Simulation summary

| Compound | System | Theory | Remark | Result |
|---|---|---|---|---|
| substitutional F at the O site in amorphous InGaZnO4 | at an O site originally bonded to Ga at 1.92 Å, Zn at 2.00 Å, Ga at 2.11 Å, In at 2.25 Å | DD-PBE0 | a learned potential made the glass; not checked against measurements; one site in one model | energy of the oxygen vacancy filling reaction with half a molecule of F2 (defect charge 0 unfilled and +1 filled, Fermi level at the conduction band minimum, negative if favoured) -4.77 eV; energy of the oxygen vacancy filling reaction with half a molecule of F2 (defect charge +2 unfilled and +1 filled, Fermi level at the conduction band minimum, negative if favoured) -5.19 eV |
| F_O in amorphous In-Ga-Zn-O (In:Ga:Zn = 4:1:1) | original O-site coordination: 1 Ga + 3 In at 2.07, 2.18, 2.19 and 2.20 Å, respectively | HISS | a learned potential made the glass; not checked against measurements; one site in one model | energy of the oxygen vacancy filling reaction with half a molecule of F2 (defect charge +2 unfilled and +1 filled, Fermi level at the conduction band minimum, negative if favoured) -4.88 eV |
| N_O in amorphous In-Ga-Zn-O (In:Ga:Zn = 3:2:1) | at an O position whose bonds measured 1.86 and 1.95 Å to Ga and 2.15 Å to In before the defect was introduced | HSE06 | a learned potential made the glass; not checked against measurements, and a related check on crystals missed; one site in one model | energy of the oxygen vacancy filling reaction with half a molecule of N2 (defect charge 0 unfilled and -1 filled, Fermi level at the conduction band minimum, negative if favoured) -0.24 eV; energy of the oxygen vacancy filling reaction with half a molecule of N2 (defect charge +2 unfilled and -1 filled, Fermi level at the conduction band minimum, negative if favoured) 0.39 eV |
| F_O in amorphous In-Ga-Zn-O (In:Ga:Zn = 2:1:1) | oxygen site, original nearest neighbors: Ga 1.84 Å, Zn 1.86 Å, In 2.14 Å | HSE06 | a learned potential made the glass; not checked against measurements; one site in one model; includes a lasting rearrangement of the glass | energy of the oxygen vacancy filling reaction with half a molecule of F2 (defect charge 0 unfilled and +1 filled, Fermi level at the conduction band minimum, negative if favoured) -4.71 eV; energy of the oxygen vacancy filling reaction with half a molecule of F2 (defect charge +2 unfilled and +1 filled, Fermi level at the conduction band minimum, negative if favoured) -4.21 eV |
| N_O in amorphous In-Ga-Zn-O (In:Ga:Zn = 3:1:1) | original O-site coordination: 1 Zn + 3 In at 2.07, 2.12, 2.16 and 2.22 Å, respectively | DD-PBE0 | a learned potential made the glass; not checked against measurements, and a related check on crystals missed; one site in one model | energy of the oxygen vacancy filling reaction with half a molecule of N2 (defect charge 0 unfilled and -1 filled, Fermi level at the conduction band minimum, negative if favoured) -0.27 eV; energy of the oxygen vacancy filling reaction with half a molecule of N2 (defect charge +2 unfilled and -1 filled, Fermi level at the conduction band minimum, negative if favoured) -0.98 eV |
| F-for-O substitution in amorphous In-Ga oxide with 3 In to every 1 Ga | at an O position whose bonds measured 1.81 and 1.99 Å to Ga and 2.10 Å to In before the defect was introduced | HSE06 (relaxed in HSE06) | a learned potential made the glass; not checked against measurements; one site in one model | energy of the oxygen vacancy filling reaction with half a molecule of F2 (defect charge 0 unfilled and +1 filled, Fermi level at the conduction band minimum, negative if favoured) -4.22 eV; energy of the oxygen vacancy filling reaction with half a molecule of F2 (defect charge +2 unfilled and +1 filled, Fermi level at the conduction band minimum, negative if favoured) -4.02 eV |
| N-for-O substitution in amorphous In-Zn oxide with 1 In to every 3 Zn | on a fourfold-coordinated O site with Zn (1.95, 2.00, 2.03 Å) and In (2.05 Å) neighbors in the pristine host | HISS | a learned potential made the glass; not checked against measurements, and a related check on crystals missed; one site in one model | energy of the oxygen vacancy filling reaction with half a molecule of N2 (defect charge 0 unfilled and -1 filled, Fermi level at the conduction band minimum, negative if favoured) 0.00 eV; energy of the oxygen vacancy filling reaction with half a molecule of N2 (defect charge +2 unfilled and -1 filled, Fermi level at the conduction band minimum, negative if favoured) -0.91 eV |
| F-for-O substitution in amorphous In-Zn oxide with 1 In to every 1 Zn | O site, originally CN = 4 with r(O–In) = 2.08, 2.09, 2.26, 2.33 Å | HSE06 | a learned potential made the glass; not checked against measurements; one site in one model | energy of the oxygen vacancy filling reaction with half a molecule of F2 (defect charge +2 unfilled and +1 filled, Fermi level at the conduction band minimum, negative if favoured) -4.03 eV |